First-principles data

Formula  System  Method  Remark  ΔE‡ (from the adsorbed state) [eV]  Energy of the transition state with respect to the separated reactants [eV]
methylated amorphous SiO2 (a model of SiOCH), with 2.8 Si-CH3 and 1.4 OH per nm²  reaction O-H* + WCl5 → O-WCl4* + HCl, 1.45 nm² cell  HSE06-D3(BJ)//r2SCAN+rVV10  r2SCAN+rVV10 missed its lab check on barriers; one patch of a glass that a learned potential made; the slab may have a lower form  0.65  -0.38